| formula | space group | system | method | result |
|---|---|---|---|---|
| Ta2WMo6 | C2/m | +2% uniaxial strain along [001] | EAM (force field) | volume 16 Å³ per atom |
| BaSr2AlO4F | No. 140 | -1.6% isotropic strain within the (110) plane | hybrid DFT (HSE06) | strain perpendicular to the (110) plane 1.146 % |
| Ti3B2O | No. 71 | - | DFT (r2SCAN) | crystal density 4.665 g/cm³; average nearest-neighbour interatomic distance 2.196 Å |
| Ca6Zn2N | Fm-3m | - | PET-OMat-S (machine-learned potential) | min. optical phonon freq. at Γ (imag. as negative) -59.56 cm⁻¹ |
| YTiMoIr2 | No. 119 | - | DFT (r2SCAN) | N(E) within ~0.2 eV of EF 0.654 states/eV per atom |
| CuBi | Pmma | -2% biaxial strain in the (001) plane | r2SCAN+D3(BJ) | d_max from Cu to its first coordination shell 3.178 Å; strain perpendicular to the (001) plane 1.441 % |
| C5H5NSe3 | P-1 | on the lattice of C5H5NTe3 | HISS | computed minimum direct energy gap 2.021 eV |
| Sc2VAsO8 | No. 38 | - | DFT (PBEsol) | volume 13 Å³ per atom |